Calculated properties

Within PBE, γ′-Ni4N is found to have a lattice constant a of 3.730 Å, a density of 7.960 g/cm³ and a mean distance to the nearest neighbour of 2.020 Å. Experimentally, it has a = 3.72 Å (cubic, Fe4N type).

Pb5S2Se2Te in I4mm, #107 (ordered I4mm structure with 40% unlike-atom pairs) was studied in PBEsol, where its lattice constant a equals 4.312 Å, its lattice constant c equals 30.98 Å, its density equals 7.991 g/cm³ and its mean distance to the nearest neighbour equals 2.897 Å.